Simulation summary

When BaZnP(0 1 0) surface (C2/m, No. 12) (12.5 Å thin film) is calculated with HSEsol+SOC (remark: doubtful: this k-mesh is coarse for a metal), the ionisation energy is 2.78 eV. We ran hybrid DFT (HSE06) on the (11-20) surface of InSbTe2 (R3m) (4.3 Å film) and found that its calculated band gap Eg is 1.46 eV. We ran DFT (PBEsol) on Pt5Ni(0 1 0) surface (Cmmm, No. 65) (5.8 Å thin film) and found that its DOS near EF (about ±0.2 eV) is 1.555 states/eV per atom, its spin polarization P close to the Fermi level is -28.07 % and its largest single-site spin moment (m_max) is 0.866 μ_B. When WCoNi2Si5(11-20) surface (P3m1, No. 156) (3.7 Å thin film) is calculated with DFT (PBEsol), the surface energy γ is 1.93 J/m^2. When Pd3InSn2(1 0 0) surface (Cmcm, No. 63) (12.2 Å thin film) is calculated with PET-OMAD-S (machine-learned potential), the surface energy γ is 1.12 J/m^2. When a neutral Pt monovacancy (V_Pt) (next to 12 Pt) in ScPt7 (Fm-3m, No. 225) (calculated in a cell of 32 atoms) is calculated with DFT (r2SCAN), the DOS near EF (about ±0.4 eV) is 0.968 states/eV per atom. We ran DFT (r2SCAN) on BaPdGe3(1 0 0) surface (I4mm, No. 107) (9.1 Å thin film) and found that its surface energy γ is 0.74 J/m^2. When Te incorporated on the Ca sublattice (Te_Ca) in monocalcium aluminate (CaAl2O4) (P2_1/m, No. 11) (site fraction 1/4) is calculated with hybrid DFT (HSE06) (remark: doubtful: the result may have an error that comes from the set-up or the analysis), the average distance from the dopant site to its 7 nearest neighbors is 2.531 angstrom. We ran PET-MAD-S 1.6 (machine-learned potential) on ZrPd2Au (I4/mmm, No. 139) (remark: without LO-TO splitting) and found that its top zone-centre optical mode is 171 cm-1. We ran vdW-DF-C09 on Sc4Au2AgGa (R-3m) and found that its calculated band gap Eg is 0.00 eV. We ran DFT (LDA) on Ca4AgAu3Pb8 (I-42m, No. 121) (remark: doubtful: it includes the strain energy of another functional's geometry) and found that its formation enthalpy is -0.43 eV per atom. We ran hybrid DFT (HSE06) on a neutral Zn-on-Pd antisite (Zn_Pd) in SrPd2Zn (C2/m, No. 12) (pure-element reservoirs, 36-atom supercell) (remark: doubtful: it includes the strain energy of another functional's geometry) and found that its formation enthalpy is 1.05 eV.